Q: What does HSE06 on r²SCAN geometries give for the 99 O atoms in amorphous 1:2:1 indium-gallium-zinc oxide (sample 6, generated by quenching, no defect introduced) (remark: such values missed their lab check; a learned potential made the glass)?
A: The ¹⁷O C_Q magnitude averaged over all sites is 4.52 MHz, the mean absolute ¹⁷O quadrupolar coupling constant C_Q over the 71 sites coordinated by 3 metal atoms is 5.19 MHz and the mean absolute ¹⁷O quadrupolar coupling constant C_Q over the 28 sites coordinated by 4 metal atoms is 2.84 MHz.

Q: What does HSE06 on r²SCAN geometries give for an O atom (bonded to 2 In and 2 Ga; to 2 In and 1 Ga without the defect; 3.65 Å from the defect) at an O vacancy (charge +2; the missing O was bonded to 2 In and 1 Ga; nearest metals Ga at 1.7 Å, In at 2.1 Å, In at 2.3 Å, In at 3.2 Å and Ga at 3.3 Å) in amorphous 3:1:1 indium-gallium-zinc oxide (remark: such values missed their lab check; a learned potential made the glass)?
A: The ¹⁷O QCC (C_Q) is 4.50 MHz.

Q: What does r²SCAN+rVV10 give for an O vacancy with added F near the interface of amorphous SiO2 on monolayer MoS2 (1.8 Å into the amorphous SiO2 from interface 1) (remark: one site in one model; one charge is only metastable; includes a wider rearrangement of the stack; the same calculation in HSE06 missed its lab check)?
A: The E_t − E_V (0/-1, ML MoS2) is 2.20 eV.

Task: estimate the HSE06 + one-dimensional multiphonon theory result for the O(i)–P(Si) center in α-quartz SiO2 in P3221, #154 (μ_tot(q = +1) = 0 μB, μ_tot(q = 0) = 1 μB, q = 0 in a metastable atomic configuration) (remark: a lower electronic state was found; one vibration describes it poorly; such values missed their lab check badly, and real capture can be far faster).
Answer: σ_p (direct multiphonon, 300 K, q = 0) 7.5e-17 cm², σ_p (direct multiphonon, 150 K, q = 0) 8.1e-18 cm², σ_p (direct multiphonon, 450 K, q = 0) 2.4e-16 cm², C_p (300 K, direct multiphonon capture, defect charge q = 0 before capture) 4.3e-10 cm³/s and E_a of the hole-capture cross-section σ_p(T) around 300 K (initial charge state q = 0) 0.08 eV